Simulation summary

At the DFT (PBE) level, In1 Li1 O2 (P-6m2) (under a pressure of 4 GPa, starting symmetry P3m1) shows an enthalpy with the P-6m2 phase taken as zero of 0.020 meV/atom.